tetragonal HgMn4Te4 (P4/nmm) was studied in r²SCAN+rVV10, where its shear modulus of elasticity equals 12 GPa and its elastic modulus (E) equals 29 GPa.
Within r2SCAN, LiNO3 (P4332) is found to have a magnetic moment of 0.0 μ_B/atom.